First-principles data

Al$_{2}$Ga$_{2}$Sr (space group P-3m1) by RPBE (remark: doubtful: the k-mesh, or the interpolation on it, may be too coarse) => volume 25 Å³ per atom
Ta2TiSi6 (space group C222), -2% uniaxial strain along [010] by DFT (PBEsol) => volume 14 Å³ per atom
MoSe$_{5}$Zr (space group I4mm) by DFT (PBEsol) => volume 40 Å³ per atom
Ge$_{3}$N$_{2}$P$_{2}$ (space group Pm) by SevenNet-0 (machine-learned potential) => volume 17 Å³ per atom
AlGaN$_{3}$Sc (space group P3m1) by DFT (PBE) => volume 10 Å³ per atom
SrHfO3 (space group Imma), -1.5% biaxial strain in the (001) plane by DFT (PBE) => volume 14 Å³ per atom
Ge$_{3}$LaRh (space group I4mm) by PET-OMAD-S (machine-learned potential) => volume 19 Å³ per atom
La2CoVS6 (space group P4/mmm) by DFT (PBEsol) => volume 18 Å³ per atom
ordered InTe$_{0.5}$Se$_{0.5}$ (space group R3m) by RPBE+D3 => volume 34 Å³ per atom
AsB$_{7}$N$_{6}$ (space group I-4m2) by GFN1-xTB (tight binding) => volume 7 Å³ per atom
Hf$_{2}$O$_{8}$TiV (space group Cm), +1% biaxial strain in the (100) plane by DFT (PBEsol) => volume 13 Å³ per atom
ZrHf2S4Se2 (space group P3m1), +0.5% biaxial strain in the (0001) plane by PBE+D3(BJ) => volume 23 Å³ per atom